Crystal, Case, Method, Remark, Isotropic ⁷⁵As hyperfine coupling a [MHz], Axial ⁷⁵As hyperfine coupling b (A∥ = a + 2b) [MHz]
zinc-blende GaAs, "Zn_Ga–Vac_As, charge -1, spin 1/2, about Cs symmetry, nucleus: As with 4 Ga at 2.44 to 2.49 Å, 2.49 Å from the atom with the most spin, mean of 2 alike", PBEsol on HSE06 geometries, this charge is never the stable one; the isotropic part lacks core polarization; in a test radical the isotropic part was over 25% off the all-electron value, 114, 15.2